{"compound": "Ga₄Fe₅Si", "space_group": "P4/mmm", "method": "PET-OMat-S (machine-learned potential)", "lowest optical phonon at the zone centre (negative if imaginary) [cm⁻¹]": 76.61}
{"compound": "CoTi3Cu4", "space_group": "P4mm", "system": "on the lattice of CoNi3Cu4", "method": "DFT (PBEsol)", "density of states within about 0.2 eV of the Fermi level [states/eV per atom]": 0.961}
{"compound": "Au₂Ti", "space_group": "P6/mmm", "method": "OFR2", "calculated band gap [eV]": 0.0}
{"compound": "Re₂SSeTe₂", "space_group": "P3m1", "method": "r2SCAN+rVV10", "remark": "doubtful", "lattice constant a [Å]": 3.338, "lattice constant c [Å]": 26.89, "mean distance from the Re site to its 6 nearest neighbours [Å]": 2.586}